ScIn2AlO6 (space group R3); DFT (PBEsol); elastic stiffness coefficient c44: 84.32 GPa; Voigt-Reuss-Hill Poisson ratio ν_VRH: 0.295; vL (polycrystal): 7.093 km s⁻¹; transverse acoustic velocity vT in polycrystalline form: 3.823 km s⁻¹; Debye temperature from elastic constants: 567.4 K
Ag5Hg (space group P3m1); PET-OMat-S (machine-learned potential); elastic stiffness coefficient c44: 18.42 GPa; Voigt-Reuss-Hill Poisson ratio ν_VRH: 0.387
Sc4Sb3AsSe8Te4 (space group #160); PET-OMAD-S+D3(BJ) (machine-learned potential); elastic stiffness coefficient c44: 47.86 GPa; highest Γ-point phonon frequency of the simulation cell: 267.9 cm^-1; energy relative to the composition-weighted average of ScSbSe2Te and ScAsSe2Te in their R3m forms: 1.744 meV/atom; Voigt-Reuss-Hill Poisson ratio ν_VRH: 0.244
SnGe4Si (space group #156); PET-MAD-S 1.6 (machine-learned potential); elastic stiffness coefficient c44: 30.59 GPa; Voigt-Reuss-Hill Poisson ratio ν_VRH: 0.266; estimated Vickers hardness (empirical correlation): 5.104 GPa; vL (polycrystal): 4.624 km s⁻¹; transverse acoustic velocity vT in polycrystalline form: 2.610 km s⁻¹; Debye temperature from elastic constants: 298.0 K
zirconium carbide (Zr3C2) (space group #167); PET-OMAD-S (machine-learned potential); elastic stiffness coefficient c44: 82.34 GPa
molybdenum ruthenium nitride (MoRuN2) (space group #194); PET-OMat-S (machine-learned potential); elastic stiffness coefficient c44: 77.95 GPa; Voigt-Reuss-Hill Poisson ratio ν_VRH: 0.323; vL (polycrystal): 6.855 km s⁻¹; transverse acoustic velocity vT in polycrystalline form: 3.505 km s⁻¹; Debye temperature from elastic constants: 541.8 K
gold indium telluride (AuInTe2) (space group #156); PET-OMat-S (machine-learned potential); elastic stiffness coefficient c44: 4.54 GPa
Hf2Se3S (space group #164); MACE-MPA-0+D3(BJ) (machine-learned potential); elastic stiffness coefficient c44: 15.39 GPa; Voigt-Reuss-Hill Poisson ratio ν_VRH: 0.200
tungsten molybdenum sulfide (WMoS4) (space group #187); PBE+D3(BJ); elastic stiffness coefficient c44: 21.45 GPa; Voigt-Reuss-Hill Poisson ratio ν_VRH: 0.203
half-Heusler HfPtGe (space group F-43m); DFT (PBEsol); elastic stiffness coefficient c44: 83.22 GPa; Voigt-Reuss-Hill Poisson ratio ν_VRH: 0.323; vL (polycrystal): 4.402 km s⁻¹; transverse acoustic velocity vT in polycrystalline form: 2.251 km s⁻¹; Debye temperature from elastic constants: 281.5 K
NiCo2SiGe (space group #187); PET-OMat-S (machine-learned potential); elastic stiffness coefficient c44: 78.25 GPa
ScLaBiAlO6 (space group #146); MACE-MPA-0+D3(BJ) (machine-learned potential); elastic stiffness coefficient c44: 79.71 GPa; highest Γ-point phonon frequency of the simulation cell: 698.6 cm^-1; Voigt-Reuss-Hill Poisson ratio ν_VRH: 0.270; vL (polycrystal): 5.974 km s⁻¹; transverse acoustic velocity vT in polycrystalline form: 3.355 km s⁻¹; Debye temperature from elastic constants: 482.4 K
intermetallic AgCu2AuSn2 (space group #107); PET-MAD-S 1.6 (machine-learned potential); elastic stiffness coefficient c44: 24.23 GPa
scandium tantalum niobium nitride (Sc2TaNbN4) (space group #187); PET-MAD-S 1.6 (machine-learned potential); elastic stiffness coefficient c44: 184.2 GPa; Voigt-Reuss-Hill Poisson ratio ν_VRH: 0.201; vL (polycrystal): 7.837 km s⁻¹; transverse acoustic velocity vT in polycrystalline form: 4.793 km s⁻¹; Debye temperature from elastic constants: 713.8 K
potassium rubidium tin oxide (KRbSn2O3) (space group #166); SevenNet-0+D3(BJ) (machine-learned potential); elastic stiffness coefficient c44: 9.39 GPa; highest Γ-point phonon frequency of the simulation cell: 635.2 cm^-1; Voigt-Reuss-Hill Poisson ratio ν_VRH: 0.211; vL (polycrystal): 3.187 km s⁻¹; transverse acoustic velocity vT in polycrystalline form: 1.929 km s⁻¹; Debye temperature from elastic constants: 225.6 K
Ir4Cd (space group R-3m); PET-OMAD-S (machine-learned potential); elastic stiffness coefficient c44: 84.46 GPa; Voigt-Reuss-Hill Poisson ratio ν_VRH: 0.291; vL (polycrystal): 4.763 km s⁻¹; transverse acoustic velocity vT in polycrystalline form: 2.587 km s⁻¹; Debye temperature from elastic constants: 350.0 K